We ran r²SCAN+rVV10 on the reaction O-H* + O-BCl2* → (O)2BCl* + HCl (later ligand exchange; following O-H* + BCl3 → O-BCl2* + HCl; the grafted B is bonded to one O of the surface) on α-cristobalite SiO2(101) with 4.9 single silanols per nm² (1.63 nm² cell) and found that its change in activation barrier due to zero-point energy is -0.04 eV and its zero-point energy correction to the reaction energy to the separated products is -0.12 eV.